DFT results

| Crystal | Symmetry | Case | Theory | Remark | Result |
|---|---|---|---|---|---|
| SnGe3CSi7 | Cm | - | DFT-PBEsol | - | mean atomic volume 19.7 Å^3/atom |
| Ga8Sn(100) surface | I4/mmm, No. 139 | film 8.7 angstroms in thickness | DFT (LDA) | - | computed band gap 0.00 eV |
| Cu2Ni4Pd | Cm, No. 8 | - | DFT-r2SCAN | - | degree of spin polarisation around EF -66.70 %; largest on-site spin moment 0.716 Bohr magnetons; ΔE_mix vs. C2/m Cu2Pd5 and C2/m Cu2Ni5 21.25 meV per atom |
| Fr2WBr6 | - | film with its surfaces parallel to the (111) planes, film thickness ~12 Å, plane indexed on the ordered lattice, I replacing the outermost Br atoms | DFT-HSE06 | - | density of states N(E) averaged over approximately EF ± 0.2 eV 0.789 states/eV per atom |
| Ga3Al2PSb4 | R3m | - | SevenNet-l3i5 (machine-learned potential) | - | GH 19.83 GPa; Young's modulus (Voigt–Reuss–Hill average) 52.01 GPa; second-order elastic constant C11 71.40 GPa; second-order elastic constant C12 31.51 GPa; second-order elastic constant C13 30.93 GPa; second-order elastic constant C33 85.44 GPa |
| RbSnCl2I(110) surface | P-1, No. 2 | film 18.4 angstroms in thickness | DFT-HSE06 | - | valence band maximum below the vacuum level 6.52 eV |
| Y3AgAl3Ge2 | P31m | neutral Ge vacancy, 27-atom cell, from the pure elements | DFT-PBEsol | - | defect formation energy 2.33 eV |
| ordered LiBr0.5I0.5(010) surface | Cm, No. 8 | film 10.8 angstroms in thickness | DFT (LDA) | - | computed band gap 4.46 eV |
| YFeF6(001) surface | Fm-3m, No. 225 | film 8.2 angstroms in thickness | DFT-HSE06 | doubtful: it includes the strain energy of another functional's geometry | surface formation energy 0.55 J m-2 |
| Ti4N2PSb | P-6m2, No. 187 | neutral titanium-on-antimony antisite defect, cell size N_atoms = 32 | optB88-vdW | - | density of states N(E) averaged over approximately EF ± 0.4 eV 0.583 states/eV per atom |
| MgIn5Se8 | I-4m2 | neutral Se interstitial, 28-atom cell, from the pure elements | DFT (LDA) | doubtful: it includes the strain energy of another functional's geometry | defect formation energy 0.77 eV |
| AgTlSnF6 | P312, No. 149 | neutral lithium interstitial, cell size N_atoms = 27 | LMBJ | - | net μ_spin per cell 1 Bohr magnetons; largest on-site spin moment 0.122 Bohr magnetons |
| Sc3InAl4N8 | Pm, No. 6 | oxygen dopant on a nitrogen site (site 3 of 8), 12.5% O-doped | r2SCAN+D3(BJ)-ATM | - | computed largest energy gap near the Fermi level 1.521 eV; computed energy gap between occupied and unoccupied states 0.000 eV |
| WMoS4 | - | neutral S-on-Mo antisite in a sheet, 24-atom cell | DFT-r2SCAN | - | valence band maximum below the vacuum level 5.43 eV |
| Pt2CuAl | P4/mmm, No. 123 | lithium dopant on a platinum site, site fraction 1/16 | DFT-HSE06 | - | density of states N(E) averaged over approximately EF ± 0.4 eV 0.175 states/eV per atom |
| Lu3TlC | Pm-3m, No. 221 | chlorine dopant on a carbon site, site fraction 1/8 | TM | doubtful: it includes the strain energy of another functional's geometry | substitution energy 0.23 eV |
| TaRu3 | R-3m, No. 166 | - | DFT-r2SCAN | - | unit-cell parameter a 5.517 Å; c-axis lattice parameter 19.82 Å; ρ_calc 13.85 g/cm³; mean NN distance 2.681 Å; minimum interatomic distance 2.673 Å |
| CrRuIr6 | P4/mmm, No. 123 | nickel dopant on a ruthenium site, site fraction 1/4 | DFT-r2SCAN | doubtful | substitution energy 0.06 eV |
| Ag2GeS2Se | Cmc21 | - | PET-OMat-S (machine-learned potential) | - | GH 15.03 GPa; Young's modulus (Voigt–Reuss–Hill average) 40.90 GPa; Poisson's ratio (Hill) 0.360; polycrystalline longitudinal sound velocity 3.733 km/s; transverse acoustic velocity vT in polycrystalline form 1.744 km/s; ΘD (elastic) 202.2 K |
| NaFeAlH6 | P312 | neutral Na vacancy, 72-atom cell, from the pure elements | DFT-HSE06 | doubtful: it includes the strain energy of another functional's geometry | defect formation energy 3.18 eV |
| Hf2ZrVN4 | R3m | (11-20) surface, 7.9 Å film | vdW-DF-cx | - | density of states N(E) averaged over approximately EF ± 0.2 eV 0.525 states/eV per atom |
| TlFeBr3(010) surface | Pnma, No. 62 | film 3.8 angstroms in thickness | DFT-HSE06 | - | computed band gap 2.91 eV |
| NbRuRhAl(110) surface | P4mm, No. 99 | film 6.3 angstroms in thickness | DFT-HSE06 | - | electron work function 4.56 eV |
| CaAu2GaAl | - | (100) film, about 8 Å thick | MS-B86bl | - | electron work function 3.82 eV |